First-principles data

At the r2SCAN+rVV10 level, a free-standing 2D crystal of Pt3S3SeTe2 (-1% biaxial strain in its plane) (remark: doubtful) shows an ionization energy of 5.24 eV.

At the GGA-PBE level, ZnTe [F-43m] (-0.75% biaxial strain in the (001) plane) shows a theoretical electronic band gap of 1.08 eV. Experimentally, unstrained ZnTe (F-43m) has a band gap of 2.26 eV (298 K).